DFT results

* 4-atom Ni cluster on the bare TiN(100) surface, lowest-energy structure found, unreacted with the surface: r²SCAN+rVV10 (remark: this method missed its lab check) island binding energy per atom with respect to well-separated adatoms (> 0 if bound) 0.89 eV, single-atom removal energy, referenced to an isolated adatom on the surface 1.46 eV, formation energy per atom with respect to bulk metal 1.29 eV, binding energy per atom relative to free atoms (positive = bound) 3.55 eV, energy to split into supported clusters of 2 and 2 atoms 1.28 eV